compound, space group, system, method, remark, result
LiSr2NS, P4/mmm, -, DFT-HSE06, -, theoretical minimum direct band gap 1.418 eV; hole effective mass mh* harmonically averaged over directions 0.731 m₀
tetragonal MgGa2GeN4, #121, using the MgAl2GeN4 cell parameters, DD-PBE0, -, theoretical minimum direct band gap 3.984 eV
monoclinic YAgSn2S4, #10, +1% [001] uniaxial strain, TASK, -, theoretical minimum direct band gap 1.609 eV
rhombohedral InGa5Sb6, #146, +1% biaxial strain parallel to (0001), DFT-r2SCAN, doubtful: the gap is so narrow that the bands may be crossed or inverted, theoretical minimum direct band gap 0.069 eV
LiCd2GaS4, I-42m, "+3% biaxial strain in the (001) plane, other dimensions held", DFT (LDA), -, theoretical minimum direct band gap 1.780 eV
rhombohedral CdInSbSe, #160, -, TPSSh, -, theoretical minimum direct band gap 0.342 eV
tetragonal Na2TlAsSe4, #121, -, DFT-HSE06, -, theoretical minimum direct band gap 2.366 eV
trigonal Ca3Se2Te, #164, -, TASK, -, theoretical minimum direct band gap 3.587 eV